## SiF4 adsorbed on hydroxylated anatase TiO2(001), with 4.7 terminal OH per nm², coverage 0.78 per nm², intact
r²SCAN+rVV10 results
remark: not checked against measurements; distant slab atoms move, so it may depend on the cell's size; the real surface's reconstruction is left out
electronic adsorption energy ΔE_ads, exothermic negative: -1.14 eV

## freestanding (100)-oriented monoclinic HfO2 (P21/c) thin film with a thickness of 5 cation layers, adsorbate-free
one-shot HSE06 on r²SCAN+rVV10 orbitals and geometries results
remark: this method missed its lab check; the k-mesh can miss a band edge
IP (bulk VBM, higher-vacuum-level side): 8.68 eV
IE from the bulk valence band edge (lower-E_vac face): 8.43 eV

## a shorted capacitor of tetragonal (P4mm) BaTiO3 (001) between Ru-ended RuAl(001) electrodes, 16 cation planes thick, ending in TiO2 below and BaO above, CsCl-type RuAl strained to fit the film, abrupt single-domain model, at the bottom electrode
RPBE on r²SCAN+rVV10 geometries results
remark: the same calculation in r2SCAN+rVV10 missed its lab check; the electrode is strained by up to 5.9%; carriers spilled into the film in r2SCAN+rVV10, so barriers and fields reflect a pinned band edge, not the interface; includes any change in the interface's bonding
electron barrier with polarization pointing away from the electrode minus that with it pointing toward the electrode: 0.56 eV

## gas-phase reaction Hf(CH3O)(MeCp)2(CH3) + HOSiH2OSiH2OH → Hf(OSiH2OSiH2OH)(MeCp)2(CH3) + CH3OH, second reactant: a molecular model of a pair of neighbouring silanols; surface modeled: silica
transition-state theory with Eckart tunneling on ωB97M-V//ωB97X-D3(BJ) results
remark: not checked against measurements; a proton relay through the neighboring OH wasn't searched, and can be far lower; overstated, as the saddle lies below the reactants
log10 of the high-pressure-limit rate constant (cm³ molecule⁻¹ s⁻¹) at 100 °C: -15.3
log10 of the high-pressure-limit rate constant (cm³ molecule⁻¹ s⁻¹) at 200 °C: -15.9
log10 of the high-pressure-limit rate constant (cm³ molecule⁻¹ s⁻¹) at 300 °C: -16.3
log10 of the high-pressure-limit rate constant (cm³ molecule⁻¹ s⁻¹) at 400 °C: -16.6

## reaction Si(CH3)(OC(CH3)(CHC(CH3)(O)))* → acac* + SiCH3* on Co(0001), acac: acetylacetonate
harmonic transition-state theory on rev-vdW-DF2 results
remark: this method missed its lab check on barriers
lg(k_fwd/s⁻¹) at 200 °C: 6.3
lg(k_fwd/s⁻¹) at 300 °C: 7.4
lg(k_fwd/s⁻¹) at 400 °C: 8.2
log10 of the reverse rate constant in s⁻¹ at 300 °C, per site at unit coverages: 8.7

## clean Pt(111) surface, one impact of a neutral 6.8 eV Xe atom, impact at 45° to the surface normal on a slab at 0 K, incoming line at perpendicular distances of 0.92 and 1.05 Å from two uppermost Pt atoms, depth positive below the highest host atom and negative above
r²SCAN molecular dynamics results
remark: one trajectory, not a mean
potential energy change at 357.1 fs: 1.32 eV

## self-trapped holes (peroxide, charge state +2) in amorphous In-Ga-O (In:Ga = 3:1), within a few Å of a VBM O site, initial bond lengths: O–Ga 2.03 Å, O–In 2.08 and 2.08 Å
DD-PBE0 results
remark: a learned potential made the glass; not checked against measurements, and a related check on crystals missed; a single hole may be bound too weakly; one site in one model
effective U parameter (correlation energy): -0.71 eV

## O vacancy near the amorphous SiO2/amorphous InGaZnO4 interface, 1.2 Å deep in a-InGaZnO4, measured from interface 2
HSE06 results
remark: one site in one model; one charge is only metastable; the glass itself may hold the carrier; an unsure charge correction; this method missed its lab check
thermodynamic transition level ε(0/-1) relative to the valence band maximum of amorphous InGaZnO4: 3.51 eV
thermodynamic transition level ε(0/-2) relative to the valence band maximum of amorphous InGaZnO4: 3.05 eV

## an isolated pair of neutral Ag atoms, lowest electronic state found, relative to the separate atoms
scalar-relativistic Hartree-Fock results
remark: not checked against measurements
interaction potential at an internuclear distance of 2.4 Å: -0.146 eV

## Mo(110)/Cu(111) (bcc/fcc) contact with an interlayer of 28.4 O atoms per nm², bottom-to-top order, 11:14 surface-cell match, maximum strain 1.7%, 4° twist between close-packed rows of successive crystals
r²SCAN + Landauer transport results
remark: this method missed its lab check on sharp joins of pure metals; an idealized interface
Sharvin-corrected specific resistance: 6.99 fΩ m²
average electron reflection coefficient, incident from the bottom Mo: 89.0 %
mean electron reflection probability for incidence from the upper Cu: 88.6 %
specific Landauer conductance (per unit area): 0.1270 ×10¹⁵ S/m²

## gas-phase reaction Sn(hmds)2 + H2O → Sn(hmds)(OH) + SiMe3(NHSiMe3), hmds: bis(trimethylsilyl)amido
PBE0-D3(BJ) results
absolute wavenumber of the transition state's imaginary normal mode: 933 cm⁻¹
dTS(O-H), breaking bond: 1.161 Å
dTS(Sn-N), breaking bond: 2.331 Å
N···H separation in the TS structure for the nascent bond: 1.360 Å
Sn···O separation in the TS structure for the nascent bond: 2.227 Å

## alpha-germanium, substitutional Be impurity (BeGe), q = -2
r²SCAN + T-matrix results
remark: not checked against measurements
resonant frequency of phonon–defect scattering: 3.7 THz